DFT results

crystal  case  theory  remark  formation energy shift for q = 0 under +2% in-plane biaxial strain on (001), energetically preferred orientation [meV]
gallium monophosphide  Si-for-Ga substitution paired with a Si-for-Ga substitution, lowest-energy configuration for each charge state  HSE06  a charge isn't stable at this strain; not checked against measurements  27